Relaxed structures from a DFT study of Ga on Al's site at the Sb core of the 90° Shockley partial in AlSb (F-43m)

They can include metastable forms and reference structures, such as a clean host or a free molecule. Learned potentials proposed many of the starting structures, and made any amorphous part.

The defect in the dipole's cell (Al287GaSb288, charge -2), relaxed in r2SCAN:
576
Lattice="21.3824 -21.4636 0.0156 23.9224 21.4636 -0.0279 0 0 17.4789" pbc="T T T"
Sb 22.246 -18.337 0.017
Al 24.743 -17.432 0.02
Sb 24.634 -14.754 0.014
Sb 17.066 -14.746 0.012
Al 19.594 -13.852 0.016
Al 27.121 -13.812 0.008
Sb 11.951 -11.189 0.02
Sb 19.56 -11.17 0.013
Sb 27.09 -11.149 0.007
Al 22.087 -10.279 0.012
Sb 22.123 -7.602 0.015
Sb 29.621 -7.61 0.006
Al 9.37 -6.669 0.018
Al 17.089 -6.695 0.006
Al 24.647 -6.699 0.011
Al 32.13 -6.738 0.022
Sb 32.169 -4.076 0.015
Sb 9.276 -3.989 0.022
Sb 17.22 -4.018 0.002
Sb 24.768 -4.025 0.016
Al 4.176 -3.119 0.017
Al 19.788 -3.131 0.008
Al 27.292 -3.109 -0.001
Sb 20.158 -0.469 0.005
Sb 27.636 -0.448 -0.003
Al 1.25 0.456 0.039
Al 22.686 0.455 -0.004
Sb 23.026 3.122 0.007
Sb 30.649 3.07 -0.004
Sb 38.584 3.086 0.011
Sb 15.634 3.262 -0.002
Al 33.267 3.886 0.04
Al 25.568 4.029 0.005
Al 41.1 4.037 -0.007
Al 18.128 4.078 0.008
Sb 33.316 6.612 0.016
Sb 18.203 6.733 0.007
Sb 25.688 6.709 0.006
Al 20.704 7.615 0.003
Al 28.226 7.597 0.01
Al 35.855 7.556 -0.008
Sb 20.726 10.283 0.003
Sb 28.264 10.281 0.003
Al 15.718 11.128 0.018
Al 23.23 11.186 -0.003
Al 30.798 11.172 0.01
Sb 15.692 13.784 0.049
Sb 23.189 13.861 -0.009
Sb 30.77 13.86 -0.004
Al 18.183 14.681 -0.013
Al 25.699 14.759 -0.009
Sb 25.586 17.435 -0.018
Al 20.549 18.311 -0.014
Sb 3.798 -0.451 0.102
Al 8.661 0.434 0.067
Al 34.691 -3.297 0.156
Al 15.093 0.674 0.325
Sb 35.174 -0.68 0.598
Al 12.73 0.665 1.409
Sb 37.816 -0.653 1.914
Sb 13.32 -3.893 2.024
Al 13.259 -6.6 2.12
Sb 31.251 -0.481 2.115
Sb 11.937 3.175 2.063
Al 7.065 4.081 2.146
Al 9.474 7.64 2.125
Sb 18.486 -18.323 2.195
Al 20.996 -17.42 2.203
Sb 20.87 -14.746 2.198
Sb 28.364 -14.721 2.175
Al 15.743 -13.896 2.196
Al 23.383 -13.853 2.197
Sb 15.744 -11.19 2.191
Sb 23.342 -11.179 2.194
Sb 30.827 -11.174 2.171
Al 33.347 -10.351 2.183
Al 18.284 -10.284 2.2
Al 25.851 -10.271 2.195
Al 10.691 -10.239 2.208
Sb 33.335 -7.708 2.185
Sb 18.327 -7.594 2.208
Sb 25.88 -7.601 2.194
Sb 10.706 -7.523 2.2
Al 20.871 -6.706 2.202
Al 28.393 -6.71 2.187
Sb 5.495 -3.994 2.209
Sb 21.001 -4.026 2.211
Sb 28.486 -4.038 2.185
Al 38.248 -3.283 2.168
Al 31.001 -3.159 2.197
Al 15.966 -3.069 2.167
Al 23.545 -3.115 2.198
Al 8.021 -3.04 2.247
Sb 23.858 -0.446 2.206
Al 19.039 0.438 2.227
Al 26.405 0.47 2.165
Al 42.823 0.476 2.172
Sb 4.606 3.118 2.188
Sb 19.296 3.112 2.194
Sb 26.82 3.131 2.193
Al 37.164 3.881 2.181
Al 21.805 4.023 2.197
Al 29.406 3.997 2.187
Al 14.383 4.152 2.154
Sb 37.123 6.606 2.174
Sb 21.926 6.7 2.19
Sb 29.497 6.689 2.193
Sb 14.45 6.794 2.186
Al 32.058 7.549 2.209
Al 16.965 7.606 2.192
Al 24.441 7.611 2.19
Sb 16.974 10.26 2.198
Sb 24.482 10.291 2.186
Sb 32.089 10.263 2.192
Al 19.471 11.16 2.189
Al 27.004 11.193 2.186
Sb 19.431 13.826 2.184
Sb 26.979 13.875 2.18
Al 21.922 14.739 2.179
Al 29.504 14.786 2.184
Sb 21.808 17.41 2.168
Al 24.294 18.327 2.168
Sb 23.956 21 2.184
Al 35.832 -6.857 2.277
Sb 16.544 -0.449 2.262
Al 5.111 0.462 2.262
Sb 34.516 3.013 2.281
Sb 35.791 -4.212 2.371
Sb 7.712 -0.365 2.419
Al 33.733 0.426 2.546
Sb 12.771 -0.404 3.941
Al 38.904 0.44 4.201
Sb 14.503 -7.522 4.343
Al 12.164 -3.001 4.269
Sb 41.499 -0.46 4.275
Al 30.096 0.443 4.296
Sb 15.55 3.113 4.32
Sb 38.555 3.103 4.345
Al 41.095 4.021 4.342
Al 10.736 4.123 4.273
Sb 10.719 6.778 4.298
Al 20.543 18.334 4.339
Sb 22.253 -18.334 4.388
Al 24.752 -17.431 4.39
Sb 17.061 -14.761 4.376
Sb 24.627 -14.76 4.382
Al 19.591 -13.863 4.38
Al 27.126 -13.862 4.376
Sb 11.955 -11.189 4.386
Sb 19.562 -11.182 4.379
Sb 27.075 -11.196 4.376
Al 22.088 -10.288 4.379
Al 29.579 -10.321 4.362
Al 14.482 -10.235 4.367
Sb 29.57 -7.67 4.371
Sb 22.128 -7.611 4.379
Al 32.092 -6.887 4.372
Al 17.067 -6.661 4.391
Al 24.648 -6.701 4.377
Al 9.452 -6.545 4.39
Sb 32.075 -4.255 4.36
Sb 39.476 -4.095 4.383
Sb 17.163 -3.972 4.403
Sb 24.772 -4.027 4.377
Sb 9.483 -3.811 4.396
Al 4.149 -3.131 4.384
Al 19.754 -3.111 4.395
Al 27.295 -3.124 4.369
Sb 3.784 -0.46 4.385
Sb 27.575 -0.452 4.364
Al 15.271 0.425 4.42
Al 1.258 0.462 4.372
Al 22.678 0.457 4.423
Sb 23.034 3.124 4.384
Sb 30.654 3.088 4.399
Sb 8.241 3.259 4.363
Al 18.055 4 4.37
Al 25.573 4.037 4.376
Sb 33.316 6.633 4.423
Sb 18.171 6.673 4.372
Sb 25.699 6.719 4.374
Al 13.215 7.646 4.368
Al 20.676 7.58 4.374
Al 28.238 7.616 4.371
Al 35.865 7.558 4.368
Sb 13.207 10.291 4.374
Sb 20.712 10.253 4.37
Sb 28.289 10.308 4.368
Al 15.729 11.105 4.391
Al 23.216 11.168 4.371
Al 30.828 11.222 4.367
Sb 15.714 13.75 4.419
Sb 23.179 13.844 4.364
Sb 30.838 13.929 4.361
Al 18.182 14.701 4.373
Al 25.686 14.747 4.363
Sb 25.567 17.422 4.355
Al 34.507 -3.316 4.546
Sb 20.128 -0.448 4.474
Al 33.283 3.92 4.472
Al 8.828 0.67 4.703
Sb 33.992 -0.692 5.029
Al 11.186 0.657 5.788
Sb 31.38 -0.665 6.347
Sb 37.919 -0.506 6.443
Sb 11.911 3.171 6.441
Sb 15.767 -11.156 6.548
Sb 30.829 -11.179 6.547
Al 13.256 -6.599 6.55
Sb 13.311 -3.891 6.544
Al 30.961 -3.295 6.542
Al 38.211 -3.186 6.546
Al 42.755 0.454 6.484
Al 14.404 4.043 6.518
Sb 14.433 6.711 6.538
Al 9.48 7.628 6.5
Sb 19.437 13.807 6.547
Sb 26.968 13.855 6.546
Al 21.919 14.749 6.544
Al 29.491 14.757 6.542
Sb 21.802 17.427 6.53
Al 24.291 18.34 6.536
Sb 23.945 21.016 6.52
Sb 18.454 -18.337 6.562
Al 20.974 -17.437 6.569
Sb 20.856 -14.759 6.57
Sb 28.361 -14.715 6.577
Al 23.372 -13.866 6.569
Al 15.791 -13.848 6.563
Sb 23.33 -11.19 6.568
Al 18.305 -10.272 6.563
Al 25.84 -10.287 6.559
Al 33.339 -10.325 6.576
Al 10.694 -10.24 6.571
Sb 33.328 -7.679 6.583
Sb 18.347 -7.591 6.559
Sb 25.862 -7.619 6.565
Sb 10.706 -7.525 6.572
Al 35.839 -6.856 6.609
Al 20.889 -6.704 6.565
Al 28.377 -6.75 6.561
Sb 28.442 -4.086 6.563
Sb 5.469 -4.03 6.559
Sb 21.024 -4.03 6.563
Al 7.982 -3.065 6.562
Al 23.569 -3.118 6.569
Al 15.923 -3.036 6.611
Sb 23.926 -0.454 6.584
Al 18.823 0.449 6.644
Al 4.898 0.452 6.61
Al 26.453 0.477 6.572
Sb 4.6 3.128 6.564
Sb 19.267 3.107 6.565
Sb 26.815 3.142 6.566
Al 21.791 4.012 6.564
Al 29.383 4.025 6.561
Al 37.27 4.003 6.568
Al 7.068 4.089 6.576
Sb 21.918 6.692 6.561
Sb 29.49 6.711 6.562
Sb 37.187 6.694 6.55
Al 16.944 7.568 6.557
Al 24.438 7.599 6.56
Al 32.041 7.597 6.579
Sb 16.971 10.224 6.567
Sb 24.478 10.278 6.555
Sb 32.082 10.296 6.559
Al 19.466 11.141 6.553
Al 27.001 11.175 6.554
Sb 35.802 -4.21 6.658
Sb 7.384 -0.444 6.659
Sb 34.73 3.081 6.652
Sb 16.211 -0.364 6.783
Al 35.461 0.481 6.886
Sb 11.152 -0.43 8.301
Al 11.794 -3.029 8.63
Al 39.087 0.406 8.65
Al 10.747 4.108 8.638
Al 27.119 -13.815 8.748
Sb 27.087 -11.153 8.748
Al 14.496 -10.264 8.739
Al 29.599 -10.278 8.732
Sb 14.539 -7.569 8.712
Sb 29.616 -7.615 8.748
Al 17.095 -6.691 8.748
Sb 39.468 -4.113 8.714
Sb 17.227 -4.014 8.744
Sb 41.625 -0.467 8.706
Sb 27.766 -0.449 8.689
Al 30.37 0.444 8.682
Sb 8.304 3.123 8.729
Sb 30.696 3.111 8.717
Sb 38.572 3.071 8.744
Sb 15.632 3.264 8.739
Al 41.091 4.025 8.732
Sb 18.201 6.736 8.75
Sb 25.69 6.708 8.749
Sb 10.71 6.761 8.684
Al 13.216 7.612 8.722
Al 20.701 7.619 8.745
Al 35.87 7.573 8.739
Sb 13.207 10.263 8.735
Sb 20.724 10.286 8.744
Sb 28.265 10.278 8.745
Al 15.724 11.098 8.748
Al 23.228 11.189 8.738
Sb 23.187 13.864 8.731
Sb 30.771 13.86 8.737
Al 18.179 14.688 8.722
Al 25.697 14.762 8.73
Sb 25.582 17.437 8.721
Al 20.54 18.319 8.718
Sb 22.242 -18.338 8.757
Al 24.74 -17.434 8.76
Sb 17.063 -14.754 8.753
Sb 24.631 -14.756 8.754
Al 19.591 -13.855 8.757
Sb 11.957 -11.177 8.761
Sb 19.561 -11.172 8.755
Al 22.089 -10.279 8.754
Sb 22.129 -7.599 8.757
Al 32.129 -6.755 8.767
Al 9.37 -6.669 8.76
Al 24.656 -6.696 8.756
Sb 32.177 -4.089 8.764
Sb 9.277 -3.989 8.763
Sb 24.789 -4.017 8.758
Al 4.174 -3.119 8.755
Al 19.796 -3.127 8.754
Al 27.324 -3.11 8.758
Sb 3.787 -0.452 8.836
Sb 20.173 -0.466 8.754
Al 8.663 0.433 8.808
Al 1.234 0.453 8.767
Al 22.707 0.454 8.756
Sb 23.029 3.122 8.751
Al 25.571 4.03 8.756
Al 33.302 3.957 8.789
Al 18.125 4.082 8.751
Sb 33.322 6.661 8.752
Al 28.229 7.593 8.755
Al 30.799 11.173 8.752
Sb 15.706 13.744 8.766
Al 34.698 -3.293 8.885
Al 15.09 0.677 9.068
Sb 35.176 -0.678 9.26
Al 12.728 0.666 10.151
Sb 37.82 -0.65 10.749
Sb 13.321 -3.892 10.764
Sb 11.936 3.176 10.804
Sb 18.477 -18.327 10.937
Al 20.988 -17.423 10.942
Sb 20.869 -14.748 10.939
Sb 28.363 -14.719 10.916
Al 15.746 -13.895 10.939
Al 23.382 -13.852 10.937
Sb 15.748 -11.189 10.932
Sb 23.346 -11.176 10.935
Sb 30.823 -11.17 10.915
Al 18.288 -10.28 10.941
Al 25.856 -10.266 10.938
Al 33.337 -10.336 10.933
Sb 33.322 -7.691 10.948
Sb 18.334 -7.59 10.948
Sb 25.891 -7.595 10.938
Sb 10.707 -7.522 10.941
Al 20.88 -6.701 10.944
Al 28.405 -6.698 10.935
Al 13.26 -6.599 10.861
Sb 5.493 -3.994 10.948
Sb 28.516 -4.026 10.943
Al 38.236 -3.285 10.918
Al 15.967 -3.068 10.907
Al 23.57 -3.11 10.944
Sb 23.942 -0.445 10.937
Al 26.528 0.45 10.914
Al 42.8 0.469 10.9
Sb 4.604 3.118 10.927
Sb 19.295 3.116 10.935
Sb 26.845 3.123 10.927
Al 37.166 3.876 10.925
Al 21.806 4.026 10.938
Al 29.43 3.979 10.945
Al 7.064 4.082 10.886
Al 14.382 4.154 10.896
Sb 37.131 6.604 10.917
Sb 21.926 6.703 10.93
Sb 29.509 6.676 10.931
Sb 14.449 6.795 10.929
Al 9.472 7.643 10.867
Al 16.964 7.609 10.935
Al 24.442 7.612 10.932
Sb 16.973 10.262 10.943
Sb 24.482 10.292 10.925
Sb 32.09 10.267 10.936
Al 19.467 11.167 10.928
Al 27.004 11.193 10.926
Sb 19.424 13.834 10.923
Sb 26.978 13.876 10.919
Al 21.916 14.745 10.916
Al 29.503 14.785 10.924
Sb 21.798 17.416 10.904
Al 24.285 18.33 10.903
Sb 23.94 21.002 10.91
Al 10.694 -10.238 10.952
Al 35.842 -6.908 10.982
Sb 21.02 -4.02 10.952
Al 31.04 -3.152 10.964
Al 8.018 -3.04 10.986
Sb 31.332 -0.48 10.959
Sb 16.544 -0.448 11
Al 19.038 0.442 10.966
Al 5.105 0.462 10.996
Sb 34.52 3.049 11
Al 32.064 7.554 10.962
Sb 35.812 -4.29 11.052
Sb 7.707 -0.365 11.157
Al 33.814 0.447 11.205
Sb 12.769 -0.405 12.681
Al 12.162 -3.002 13.008
Sb 41.548 -0.453 13.048
Al 38.948 0.409 12.987
Al 10.735 4.126 13.013
Sb 10.72 6.781 13.038
Sb 22.253 -18.331 13.125
Al 24.752 -17.426 13.128
Sb 17.061 -14.768 13.118
Sb 24.633 -14.753 13.122
Al 19.589 -13.864 13.121
Al 27.132 -13.846 13.116
Sb 11.958 -11.194 13.128
Sb 19.565 -11.182 13.119
Sb 27.09 -11.176 13.118
Al 22.091 -10.284 13.12
Al 29.594 -10.283 13.105
Al 14.482 -10.236 13.107
Sb 22.137 -7.607 13.121
Sb 29.606 -7.624 13.12
Sb 14.504 -7.523 13.082
Al 32.115 -6.765 13.13
Al 17.068 -6.66 13.129
Al 24.659 -6.692 13.122
Al 9.451 -6.545 13.131
Sb 39.474 -4.086 13.132
Sb 17.166 -3.971 13.14
Sb 24.798 -4.02 13.122
Sb 9.481 -3.812 13.136
Al 4.144 -3.131 13.121
Al 19.758 -3.109 13.128
Al 27.328 -3.108 13.137
Sb 35.147 -0.679 13.148
Sb 3.78 -0.459 13.119
Sb 27.688 -0.449 13.131
Al 1.252 0.462 13.101
Al 22.703 0.453 13.138
Sb 15.55 3.112 13.058
Sb 23.043 3.122 13.116
Sb 38.545 3.078 13.093
Sb 8.241 3.26 13.103
Al 18.054 4.006 13.11
Al 25.587 4.027 13.113
Al 41.077 4.01 13.086
Sb 18.169 6.68 13.117
Sb 25.705 6.712 13.109
Al 20.675 7.584 13.113
Al 28.244 7.609 13.108
Al 35.868 7.55 13.112
Al 13.214 7.653 13.109
Sb 13.207 10.299 13.114
Sb 20.709 10.257 13.107
Sb 28.291 10.303 13.104
Al 15.728 11.118 13.136
Al 23.213 11.172 13.109
Al 30.828 11.219 13.112
Sb 23.175 13.847 13.101
Sb 30.838 13.927 13.102
Al 18.178 14.712 13.115
Al 25.683 14.749 13.1
Sb 25.561 17.423 13.091
Al 20.544 18.342 13.084
Sb 32.139 -4.117 13.164
Al 34.626 -3.252 13.205
Sb 20.144 -0.448 13.2
Al 15.269 0.425 13.158
Sb 30.668 3.07 13.152
Al 33.284 3.901 13.219
Sb 33.323 6.621 13.167
Sb 15.709 13.762 13.163
Al 30.264 0.387 13.26
Al 8.825 0.67 13.441
Al 11.184 0.658 14.527
Al 42.803 0.459 15.234
Sb 11.911 3.172 15.179
Al 9.482 7.637 15.238
Sb 18.458 -18.335 15.303
Al 20.975 -17.433 15.309
Sb 20.862 -14.754 15.309
Sb 28.364 -14.71 15.316
Al 15.778 -13.861 15.3
Al 23.378 -13.858 15.308
Sb 15.762 -11.166 15.287
Sb 23.341 -11.181 15.307
Sb 30.834 -11.168 15.285
Al 18.3 -10.277 15.301
Al 25.85 -10.268 15.299
Al 33.341 -10.302 15.31
Al 10.693 -10.244 15.31
Sb 33.336 -7.653 15.318
Sb 18.344 -7.595 15.297
Sb 25.886 -7.597 15.307
Sb 10.705 -7.528 15.311
Al 20.885 -6.707 15.302
Al 28.4 -6.699 15.304
Al 13.255 -6.601 15.288
Sb 5.467 -4.029 15.296
Sb 21.02 -4.032 15.298
Sb 28.516 -4.035 15.319
Sb 13.31 -3.892 15.282
Al 38.232 -3.154 15.304
Al 7.98 -3.064 15.3
Al 23.565 -3.12 15.301
Al 15.923 -3.037 15.347
Al 31.003 -3.044 15.321
Sb 23.918 -0.456 15.308
Sb 31.685 -0.491 15.319
Sb 37.978 -0.479 15.267
Al 4.894 0.453 15.346
Al 26.447 0.465 15.292
Sb 4.6 3.13 15.302
Sb 19.269 3.106 15.299
Sb 26.821 3.133 15.304
Al 14.405 4.042 15.255
Al 21.794 4.01 15.295
Al 29.393 4.022 15.307
Al 37.242 3.961 15.307
Al 7.069 4.093 15.314
Sb 14.435 6.71 15.274
Sb 21.92 6.691 15.296
Sb 29.49 6.709 15.302
Sb 37.177 6.664 15.294
Al 16.942 7.58 15.301
Al 24.44 7.596 15.293
Al 32.045 7.58 15.324
Sb 16.966 10.24 15.317
Sb 24.478 10.277 15.29
Sb 32.083 10.284 15.302
Al 19.466 11.142 15.293
Al 27 11.174 15.289
Sb 19.435 13.806 15.285
Sb 26.967 13.855 15.282
Al 21.918 14.748 15.285
Al 29.49 14.758 15.281
Sb 21.804 17.424 15.271
Al 24.293 18.338 15.278
Sb 23.979 21.017 15.27
Al 35.842 -6.814 15.356
Sb 35.813 -4.17 15.393
Sb 7.381 -0.443 15.397
Al 18.826 0.448 15.369
Sb 34.71 3.008 15.392
Sb 16.213 -0.366 15.516
Ga 35.367 0.375 15.54
Sb 11.151 -0.43 17.04
Al 30.206 0.394 17.307
Sb 14.534 -7.575 17.45
Al 11.793 -3.029 17.368
Al 39.186 0.45 17.395
Al 10.748 4.109 17.376
Sb 10.713 6.763 17.42
Al 14.489 -10.272 17.476
Al 29.602 -10.273 17.469
Sb 39.479 -4.127 17.456
Sb 41.687 -0.47 17.458
Sb 8.305 3.124 17.467
Al 13.219 7.612 17.456
Sb 13.212 10.263 17.461
